Compound	Method	Remark	Ed for hopping along the lower side of the step edge [eV]	Ehrlich–Schwoebel barrier for hopping (step-descent saddle energy minus terrace saddle energy) [eV]	Saddle-point energy for step descent by exchange relative to the terrace-diffusion saddle point [eV]
isolated Ta adatom at the B-type step (triangular microfacet) on Ru(0001)	r²SCAN+rVV10	this method missed its lab check on barriers; the slab's magnetism may be an artefact	0.708	0.218	0.203